Q: What does DFT-PBEsol give for CaCu4Pt in P-6m2?
A: The DOS near E_F (about ±0.4 eV) is 0.310 states/eV per atom and the energy of mixing ΔE_mix (reference states: CaCu5 and CaPt5, both in space group P6/mmm) is -100.1 meV/atom.

Q: What does DFT-PBEsol give for ScInO3 in R32?
A: The B_0 is 177 GPa.

In the lab, NaBi (P4/mmm) shows a = 3.46, c = 4.8 Å (L1_0).
Task: estimate the DFT-PBE result for CuAu-type NaBi.
Answer: a-axis lattice constant 3.443 Å and unit-cell edge length c 4.903 Å

Task: estimate the DFT-PBEsol result for a 2D sheet of Pt3S2Se4.
Answer: E_vac − E_VBM 5.87 eV